Formula	Symmetry	System	Theory	Remark	Result
HfFe4Ge2	No. 136	neutral Fe vacancy, 28 atoms/cell	r²SCAN	-	mean radial shift ⟨Δr⟩ of the defect's first neighbours (negative if inward) -0.066 angstrom; displacement d_max of the most displaced host atom 0.284 angstrom
Zr4VC2N3	No. 44	neutral C vacancy (site 1 of 2), 30 atoms/cell	r²SCAN	-	mean radial shift ⟨Δr⟩ of the defect's first neighbours (negative if inward) 0.090 angstrom; displacement d_max of the most displaced host atom 0.285 angstrom
Ga3PSb2	No. 146	neutral antisite Ga on the Sb sublattice (site 2 of 2), 24 atoms/cell	r²SCAN	-	mean radial shift ⟨Δr⟩ of the defect's first neighbours (negative if inward) -0.187 angstrom; displacement d_max of the most displaced host atom 0.208 angstrom
WMoCr	No. 156	neutral W vacancy (14-fold site), 36 atoms/cell	r²SCAN	-	mean radial shift ⟨Δr⟩ of the defect's first neighbours (negative if inward) -0.015 angstrom; displacement d_max of the most displaced host atom 0.088 angstrom
TiSi4TaC6	No. 156	neutral C vacancy (site 4 of 6), 48 atoms/cell	r²SCAN	-	mean radial shift ⟨Δr⟩ of the defect's first neighbours (negative if inward) -0.030 angstrom; displacement d_max of the most displaced host atom 0.258 angstrom
ScHfZr6	No. 38	neutral antisite Sc on the Zr sublattice (site 2 of 4), 32 atoms/cell	r²SCAN	-	mean radial shift ⟨Δr⟩ of the defect's first neighbours (negative if inward) 0.003 angstrom; displacement d_max of the most displaced host atom 0.014 angstrom
ordered TiCoCuGa0.5Al0.5	No. 115	neutral Ti vacancy (site 2 of 2), 32 atoms/cell	r²SCAN	-	mean radial shift ⟨Δr⟩ of the defect's first neighbours (negative if inward) -0.411 angstrom; displacement d_max of the most displaced host atom 0.937 angstrom
ordered ZnSe0.4Te0.6	No. 44	neutral antisite Te on the Se sublattice, 30 atoms/cell	r²SCAN	-	mean radial shift ⟨Δr⟩ of the defect's first neighbours (negative if inward) 0.133 angstrom; displacement d_max of the most displaced host atom 0.150 angstrom
PtPd6Au2	C2/m	neutral Pd vacancy (next to 1 Au, 8 Pd and 3 Pt), 36-atom cell	r²SCAN	-	mean radial shift ⟨Δr⟩ of the defect's first neighbours (negative if inward) -0.054 angstrom; displacement d_max of the most displaced host atom 0.097 angstrom
Y2Sc2GaN5	No. 160	neutral Y vacancy (site 2 of 2), 30 atoms/cell	r²SCAN	-	mean radial shift ⟨Δr⟩ of the defect's first neighbours (negative if inward) 0.161 angstrom; displacement d_max of the most displaced host atom 0.172 angstrom
CoNi3Cu4	P-4m2	neutral Co-on-Ni antisite (next to 8 Cu and 4 Ni), 32-atom cell	r²SCAN	-	mean radial shift ⟨Δr⟩ of the defect's first neighbours (negative if inward) 0.006 angstrom; displacement d_max of the most displaced host atom 0.020 angstrom
ordered Zr0.75Ti0.25Se0.25Te1.75	No. 156	neutral antisite Se on the Te sublattice (site 7 of 7), 36 atoms/cell	r2SCAN+D3(BJ)	-	mean radial shift ⟨Δr⟩ of the defect's first neighbours (negative if inward) -0.118 angstrom; displacement d_max of the most displaced host atom 0.118 angstrom
Y2Ni4CuP3	No. 115	neutral antisite Y on the Cu sublattice, 40 atoms/cell	r²SCAN	-	mean radial shift ⟨Δr⟩ of the defect's first neighbours (negative if inward) 0.157 angstrom; displacement d_max of the most displaced host atom 0.157 angstrom
RbNiC2N2Cl	I4/mmm	neutral Cl-on-N antisite, 28-atom cell	r²SCAN	-	mean radial shift ⟨Δr⟩ of the defect's first neighbours (negative if inward) 0.159 angstrom; displacement d_max of the most displaced host atom 0.281 angstrom
Cd6SSeTe4	Cm	neutral Cd vacancy (site 5 of 6), 24-atom cell	GGA-PBEsol	-	mean radial shift ⟨Δr⟩ of the defect's first neighbours (negative if inward) -0.089 angstrom; displacement d_max of the most displaced host atom 0.302 angstrom
Cs4CdNi3F12	No. 166	neutral Cs vacancy (site 1 of 2), 40 atoms/cell	r²SCAN	-	mean radial shift ⟨Δr⟩ of the defect's first neighbours (negative if inward) 0.015 angstrom; displacement d_max of the most displaced host atom 0.230 angstrom
VWCr2	P4/mmm	neutral V-on-W antisite, 32-atom cell	r²SCAN	-	mean radial shift ⟨Δr⟩ of the defect's first neighbours (negative if inward) -0.017 angstrom; displacement d_max of the most displaced host atom 0.019 angstrom
La3Pt4Zn4	No. 12	neutral La vacancy (12-fold site), 33 atoms/cell	r²SCAN	-	mean radial shift ⟨Δr⟩ of the defect's first neighbours (negative if inward) -0.088 angstrom; displacement d_max of the most displaced host atom 0.287 angstrom
Ga2AlP2As	No. 25	neutral Al vacancy (next to 2 As and 2 P), 24 atoms/cell	GGA-PBEsol	-	mean radial shift ⟨Δr⟩ of the defect's first neighbours (negative if inward) -0.153 angstrom; displacement d_max of the most displaced host atom 0.253 angstrom
ZrWMo2S8	No. 156	neutral Mo vacancy (site 1 of 2), 36 atoms/cell	r2SCAN+rVV10	-	mean radial shift ⟨Δr⟩ of the defect's first neighbours (negative if inward) 0.049 angstrom; displacement d_max of the most displaced host atom 0.333 angstrom
ordered In0.375Ga0.5Al0.125As	No. 38	neutral In vacancy (site 2 of 3), 32 atoms/cell	GGA-PBEsol	-	mean radial shift ⟨Δr⟩ of the defect's first neighbours (negative if inward) -0.320 angstrom; displacement d_max of the most displaced host atom 0.403 angstrom
BiCoO3	No. 62	neutral antisite Bi on the Co sublattice, 40 atoms/cell	GGA-PBEsol	-	mean radial shift ⟨Δr⟩ of the defect's first neighbours (negative if inward) 0.210 angstrom; displacement d_max of the most displaced host atom 0.237 angstrom
Sr2ZnGa4Al3	No. 115	neutral Al vacancy (5-fold site), 30 atoms/cell	r²SCAN	-	mean radial shift ⟨Δr⟩ of the defect's first neighbours (negative if inward) -0.166 angstrom; displacement d_max of the most displaced host atom 0.231 angstrom
MnGaAl	No. 131	neutral Mn vacancy, 24 atoms/cell	r²SCAN	-	mean radial shift ⟨Δr⟩ of the defect's first neighbours (negative if inward) -0.040 angstrom; displacement d_max of the most displaced host atom 0.078 angstrom
Sc2Zn2Sn	No. 127	neutral antisite Sc on the Zn sublattice, 30 atoms/cell	r²SCAN	-	mean radial shift ⟨Δr⟩ of the defect's first neighbours (negative if inward) 0.100 angstrom; displacement d_max of the most displaced host atom 0.242 angstrom
ordered In0.125Ga0.625Al0.25Sb	No. 1	neutral Sb vacancy (site 1 of 8), 32 atoms/cell	r²SCAN	-	mean radial shift ⟨Δr⟩ of the defect's first neighbours (negative if inward) -0.140 angstrom; displacement d_max of the most displaced host atom 0.778 angstrom
Mn3Ge	No. 139	neutral Ge vacancy, 32 atoms/cell	GGA-PBEsol	-	mean radial shift ⟨Δr⟩ of the defect's first neighbours (negative if inward) -0.057 angstrom; displacement d_max of the most displaced host atom 0.096 angstrom
Ba2In2O5	No. 25	neutral Ba vacancy, 36 atoms/cell	r²SCAN	-	mean radial shift ⟨Δr⟩ of the defect's first neighbours (negative if inward) 0.182 angstrom; displacement d_max of the most displaced host atom 0.330 angstrom
ZnO	No. 223	neutral O vacancy, 24 atoms/cell	r²SCAN	-	mean radial shift ⟨Δr⟩ of the defect's first neighbours (negative if inward) -0.189 angstrom; displacement d_max of the most displaced host atom 0.196 angstrom
MgLaSb2	No. 129	neutral Sb vacancy (4-fold site), 32 atoms/cell	r²SCAN	-	mean radial shift ⟨Δr⟩ of the defect's first neighbours (negative if inward) -0.248 angstrom; displacement d_max of the most displaced host atom 0.249 angstrom
ordered In0.5Ga0.375Al0.125P	No. 8	neutral Ga vacancy (site 1 of 2), 32 atoms/cell	r²SCAN	-	mean radial shift ⟨Δr⟩ of the defect's first neighbours (negative if inward) -0.025 angstrom; displacement d_max of the most displaced host atom 0.303 angstrom
Ta3Mo	No. 51	neutral Ta vacancy (site 1 of 3), 32 atoms/cell	r²SCAN	doubtful: a label or description may not fit the structure that was computed	mean radial shift ⟨Δr⟩ of the defect's first neighbours (negative if inward) -0.031 angstrom